Calculated properties

Crystal & Symmetry & Theory & B0 [GPa] \\
\hline
AuNiHfTi & No. 99 & SevenNet-l3i5 (machine-learned potential) & 136 \\
Sn2Mg2Sr & No. 139 & DFT (r2SCAN) & 37 \\
ordered Zr2Se0.75S0.25 & No. 44 & PET-MAD-S 1.6 (machine-learned potential) & 102 \\
InNi2Zn & No. 123 & SevenNet-0 (machine-learned potential) & 140 \\
Tl2In3Br3I2 & C2/m & PET-OMAD-S (machine-learned potential) & 16 \\
Pb5S4Se & I4/mmm & DFT (PBEsol) & 59 \\
Ni3Hf5 & No. 123 & DFT (PBEsol) & 146 \\
W4Se3STe4 & Cm & HSE06+D3(BJ) & 63 \\
TiSi4C5 & Imm2 & DFT (PBEsol) & 208 \\
Sc3N2 & R-3m & PET-OMat-S (machine-learned potential) & 115 \\
Al4Ga2CuLa & No. 123 & PET-MAD-S 1.6 (machine-learned potential) & 82 \\
ZrTeH2 & No. 166 & rVV10 & 50 \\